PBE0-D3(BJ)/SMD//B3LYP-D4 with no outer waters run on aqueous conversion of [RuO2(H2PO4)(OH)(H2O)] (trigonal bipyramidal, singlet, ligand bound by 1 phosphoryl O, protonated at phosphoryl O ×2) to [RuO2(H2PO4)(OH)(H2O)] (trigonal bipyramidal, triplet, ligand bound by 1 phosphoryl O, protonated at phosphoryl O ×2), ligand, in any protonation state: phosphate (remark: not checked against measurements; a closed shell was kept, though an open one is lower) finished: standard Gibbs energy change at 25 °C = -9.9 kJ/mol
harmonic transition-state theory on rev-vdW-DF2 run on *(CH₃)₃CNH₂ → *CH₃C(CH₂)(CH₃)NH₂ + *H on PF₃*-precovered Ir(111), 2.9 PF₃* nm⁻², 1.03 nm² cell (remark: this method missed its lab check on clean surfaces' barriers; any barrier to entering the layer is left out; may be too fast, as any rise to the separated fragments isn't counted) finished: log10 of the reaction probability per collision from the gas (300 °C, if the layer doesn't block it) = 0.0
r2SCAN on r2SCAN+rVV10 geometries run on isolated TiO₂(101) slab of 6 cation layers cleaved from bulk anatase (I41/amd), 2×1 cell, bare, doped with 1 Zr for Ti per 39 Å² cell, dopants in the outermost cation layer (remark: not checked against measurements) finished: solution energy (taking up monoclinic ZrO2 and giving off rutile TiO2) = 0.505 eV per Zr, change on doping in the vacuum-level step (face near the dopants minus far face) = 0.15 eV
PBEsol on HSE06 geometries run on C-type Y₂O₃, Mn atom occupying an Y lattice site, charge -1, spin 5/2, on the Y site with 6 O at a mean 2.28 Å, about S6 symmetry, nucleus: Mn with 6 O at 2.30 Å, part of the defect and with the most spin (remark: not checked against measurements) finished: quadrupole coupling eQVzz/h of ⁵⁵Mn = 27.6 MHz
PBEsol run on Co (space group P6₃/mmc), freestanding 2.98-nm-thick (101̄0)-oriented thin film, 28 atomic layers, both faces Co-terminated and cut 0.71 Å above the next layer, 300 K, current along [0001] (remark: not checked against measurements; a lower magnetic state may have been missed) finished: ballistic conductance per width = 42.5 G₀/nm, ballistic conductance per cross-sectional area = 1.11 ×10¹⁵ S/m², ratio to the bulk's ballistic conductance per area = 0.799, ratio to the bulk's conductivity (at the same constant relaxation time) = 0.677, share of the ballistic conductance in the majority spin channel = 31 %
PBE0-D3(BJ)//ωB97X-D3(BJ) run on gas-phase dissociative electron attachment e⁻ + Sc(NH2)(OEt)2 → Sc(NH2)(OEt) + OEt⁻ (remark: not checked against measurements) finished: thermochemical threshold energy at 0 K = 3.32 eV
r2SCAN run on amorphous InGaO_x (In/Ga = 3/1), O atom (bonded to 3 In and 1 Ga; 3.44 Å from the defect) at interstitial H (charge -1; as H on metal; nearest metals Ga at 1.7 Å, In at 2.0 Å, Ga at 2.6 Å, In at 3.6 Å and Ga at 3.7 Å) (remark: not checked against measurements; a learned potential made the glass; usually not the lowest form at this charge; without the cell's charged background, about 0.2 eV higher per unit of positive charge; with the core hole its sign may differ) finished: initial-state O 1s binding-energy shift (relative to its element's mean in the defect-free film) = 0.72 eV, initial-state O 1s binding-energy shift (relative to the same atom without the defect) = -0.01 eV
harmonic transition-state theory on rev-vdW-DF2 run on reaction Ru(CH3)Cp(CO)2* → Ru(CH2)Cp(CO)2* + H* on Ru(0001) precovered with 7.5 CO per nm², 1.59 nm² cell (remark: this method missed its lab check on clean surfaces' barriers; may be too fast, as any rise to the separated fragments isn't counted) finished: log10 of the forward rate constant in s⁻¹ (200 °C) = 9.9, log10 of the forward rate constant in s⁻¹ (300 °C) = 10.4, log10 of the forward rate constant in s⁻¹ (400 °C) = 10.7, log10 of the reaction probability per collision from the gas (300 °C, if the layer doesn't block it) = 0.0
HSE06 ΔSCF run on (001)Si/HfO₂ structure, O atom (bonded to 3 Hf at 2.00 to 2.17 Å; 2.4 Å from the defect's centre; 7.1 Å into the amorphous HfO2 from the other interface) at an O vacancy (charge 0; 6.6 Å into the amorphous HfO2 from the interface) in a stack (remark: atoms' shifts narrowly missed their lab check; one small model of the interface) finished: core-level O 1s binding-energy shift (relative to the mean line inside the amorphous HfO2 without the defect) = -0.18 eV
rev-vdW-DF2 run on 2L AlTe with parallel GaSe-type layers, sliding AbbA BccB → AbbA CaaC, sites lettered from the bottom, anions in capitals (remark: the same calculation in r2SCAN+rVV10 missed its lab check; sensitive to the choice of valence shells) finished: width of a shear domain wall (Frenkel-Kontorova model) = 3.94 nm
RPBE on rescaled r2SCAN geometries run on PdSi (space group Pnma), unsupported Ø 1.36 nm nanowire with [010] axial orientation, made, 34 atoms per repeat, as Pd17Si17, 300 K, current along the wire (remark: not checked against measurements) finished: ballistic conductance = 8.06 G₀, ballistic conductance per cross-sectional area = 0.419 ×10¹⁵ S/m², ratio to the bulk's ballistic conductance per area = 0.862, ratio to the bulk's conductivity (at the same constant relaxation time) = 0.471
one-shot HSE06 on r2SCAN+rVV10 orbitals and geometries run on freestanding ZrO₂ membrane with (111) faces and 6 cation layers, derived from the monoclinic P21/c polymorph, bare, doped with 2 La for Zr and 1 O vacancy per 49 Å² cell, dopants in the middle layers (remark: not checked against measurements) finished: solution energy (taking up hexagonal La2O3 and giving off monoclinic ZrO2) = 0.745 eV per La
optB88-vdW on rev-vdW-DF2 geometries run on uncoated rutile-phase GeO₂(110), ordered monolayer of the alcohol C12H26O (R-OH → RO* + H*, R = dodecyl, H* on a surface anion), 3.74 molecules per nm², 2 per cell (remark: this kind of calculation missed its lab check; sensitive to the slab's thickness; such changes were mostly too negative; protons moved, so the layer isn't quite the equation's product) finished: change in work function on coating (the step in the vacuum level, with no band bending) = -2.29 eV
r2SCAN run on interstitial H near the interface of SiO2 on Si0.5Ge0.5(001) strained to Si, 1.1 Å into the amorphous SiO2 from interface 2, bonded to 1 O at charge +1, bonded to 1 Si at charge -1 (remark: one site in one model; shallow levels aren't counted; its rebonding leaves an atom further out short of a bond) finished: stable charge with the Fermi level at the VBM of Si0.5Ge0.5 = 0.00 e, stable charge with the Fermi level at the CBM of Si0.5Ge0.5 = -1 e
r2SCAN ΔSCF on r2SCAN+rVV10 geometries run on bare Mo(110), C atom (bonded to H, 2 C and Mo, and to Mo of the surface; one of 2 alike) of intact adsorbed Mo(C6H6)2, coverage 0.89 per nm² (remark: not checked against measurements; partly dissociated, with a bond stretched by over 18%) finished: core-level C 1s binding-energy shift (relative to C bonded to H, 2 C and Mo in gaseous Mo(C6H6)2, after adding the adsorbate-free surface's work function) = -0.98 eV, initial-state part of the C 1s shift (relative to C bonded to H, 2 C and Mo in gaseous Mo(C6H6)2, after adding the adsorbate-free surface's work function) = 1.36 eV, final-state (screening) part of the C 1s shift (relative to C bonded to H, 2 C and Mo in gaseous Mo(C6H6)2, after adding the adsorbate-free surface's work function) = -2.34 eV
HSE06 run on 4H-SiC, B atom occupying a Si lattice site paired with a vacant Si site, in its lowest form at each charge (remark: the spin is unsure; the pair may not be bound; not checked against measurements) finished: lowest principal value of the elastic dipole (positive if it expands the crystal) (charge -3, Fermi level at the valence band top) = -10.0 eV, middle principal value of the elastic dipole (positive if it expands the crystal) (charge -3, Fermi level at the valence band top) = -4.6 eV, highest principal value of the elastic dipole (positive if it expands the crystal) (charge -3, Fermi level at the valence band top) = 6.7 eV
HSE06 on r2SCAN geometries run on amorphous In2O3, O atom (bonded to 4 In; 1.82 Å from the defect) at an O vacancy holding two H (charge +2; as one H on metal and a hydroxyl; the missing O was bonded to 3 In; nearest metals In at 2.2 Å, In at 2.3 Å, In at 2.4 Å, In at 3.2 Å and In at 3.2 Å) (remark: such values missed their lab check; a learned potential made the glass) finished: quadrupole coupling C_Q of ¹⁷O = -3.22 MHz
r2SCAN+rVV10 run on (100)-oriented freestanding β-Ga₂O₃ (C2/m) film 6 cation layers thick, indexed on a 12.2 × 3.0 × 5.8 Å cell, 2×1 cell, with 5 H2O taken up on each face per 35 Å² cell (remark: not checked against measurements; some molecules are loosely bound and turn easily; sensitive to the arrangement of H) finished: mean cation Bader charge in cation layer 1 (counted from the face with the higher vacuum level) = 1.95 e, mean cation Bader charge in cation layer 2 (counted from the face with the higher vacuum level) = 1.95 e, mean cation Bader charge in cation layer 3 (counted from the face with the higher vacuum level) = 1.96 e, mean cation Bader charge in cation layer 4 (counted from the face with the higher vacuum level) = 1.96 e, mean cation Bader charge in cation layer 5 (counted from the face with the higher vacuum level) = 1.95 e, mean cation Bader charge in cation layer 6 (counted from the face with the higher vacuum level) = 1.95 e
r2SCAN+rVV10//rev-vdW-DF2 run on SiH₃Cl adsorbed on the silicon-terminated (112) face of tetragonal MoSi₂ already covered with 6.5 bromine atoms per square nanometer, 1.24 nm² cell (remark: the same calculation in rev-vdW-DF2 missed its lab check on clean surfaces; the surface itself rearranges; the layer has a lower arrangement that the search missed) finished: adsorption energy (negative if bound) = -0.39 eV, change in adsorption energy from the clean surface (positive if weaker) = -0.04 eV
PBEsol ΔSCF on HSE06 geometries run on heterostructure of SiO₂ on 4H-SiC with (11̄00) substrate orientation, C atom (bonded to 4 Si at 1.86 to 2.03 Å; 2.9 Å from the defect's centre; 1.0 Å into the 4H-SiC from the interface) at interstitial H (charge -1; 1.2 Å into the amorphous SiO2 from the interface) in a stack (remark: atoms' shifts narrowly missed their lab check; one small model of the interface; its carriers may lie in a trap of the stack's own; atoms move off their sites; the H stays a proton, with its electrons on the stack's own atoms) finished: core-level C 1s binding-energy shift (relative to the same atom without the defect) = -0.81 eV, initial-state part of the C 1s shift (relative to the same atom without the defect) = -0.73 eV, final-state (screening) part of the C 1s shift (relative to the same atom without the defect) = -0.08 eV
r2SCAN run on 4H-SiC (P63mc) with Be on 2.78% of the C sites (1.3×10²¹ cm⁻³), periodic array of neutral dopants, site beside 4 Si (quasi-cubic), at the undoped r2SCAN lattice, a competing form, moved to the site beside 4 Si (hexagonal), site symmetry 3m (remark: not checked against measurements) finished: energy relative to the preferred form with site symmetry 3m = 0.02 eV, mean nearest-neighbor distance of Be = 2.039 Å, shortest nearest-neighbor distance of Be = 1.988 Å, longest nearest-neighbor distance of Be = 2.056 Å, displacement of Be from the lattice site = 0.07 Å, magnetic moment per dopant = 2 μB
binary-encounter-Bethe (BEB) theory on Hartree-Fock orbitals with an ωB97M-V threshold run on gaseous GaMe2(NH3), name: amminedimethylgallium (remark: this method missed its lab check) finished: peak total electron-impact ionization cross section = 13.0 Å²
rev-vdW-DF2 run on zinc cluster (n = 4) on a bare GaN(101̄0) substrate, unreacted with the surface (remark: the same calculation in r2SCAN+rVV10 missed its lab check) finished: energy of the heaped or upright form less the flat-lying form = 0.59 eV
harmonic transition-state theory on optB88-vdW//rev-vdW-DF2 run on reaction Al(N(CH3)2)2Cl* → Al(N(CH3)2)Cl* + N(CH3)2* on Al/Cu-terminated θ-CuAl2(101) (remark: the same calculation in rev-vdW-DF2 missed its lab check on barriers) finished: log10 of the forward rate constant in s⁻¹ (200 °C) = 7.2, log10 of the forward rate constant in s⁻¹ (300 °C) = 8.4, log10 of the forward rate constant in s⁻¹ (400 °C) = 9.2, log10 of the backward rate constant in s⁻¹ (300 °C, per site at unit coverages) = 9.3, log10 of the reaction probability per collision from the gas (300 °C) = 0.0